Computed values

| Compound | Space group | Case | Theory | Remark | Result |
|---|---|---|---|---|---|
| wurtzite gallium mononitride | - | Ge_N center, spin magnetic moments of 0 and 1 μB in charge states +5 and +4, respectively, metastable in charge state +5 | HISS | it has rearranged away from the named sites; the same atoms are lower as another defect; one charge is never the lowest (negative U); an unsure charge correction | mass-weighted displacement ΔQ between the charge states (+5/+4) 2.43 amu^½ Å; largest displacement of an atom between the charge states (+5/+4) 0.17 Å |
| 4H-carborundum | P6_3mc | (As_Si–v_C) defect complex, hk configuration, Si(h) and C(k) sites, total magnetic moment 0 μ_B for q = +3 and 1 μ_B for q = +2 | HSE | the pair isn't bound at some charges | mass-weighted displacement ΔQ between the charge states (+3/+2) 1.89 amu^½ Å; largest displacement of an atom between the charge states (+3/+2) 0.19 Å |